DFT results

formula, system, functional, remark, energy of adsorption before reaction (negative = favourable) [eV]
α-cristobalite SiO2(101) with 4.9 single silanols per nm², "etch step (*O)3Si(SH) + H2O(g) → (*O)2Si(OH)(SH) + *OH (H2O breaking the Si-O back bond), 1.63 nm² cell", rev-vdW-DF2//r2SCAN+rVV10, not checked against measurements, -0.69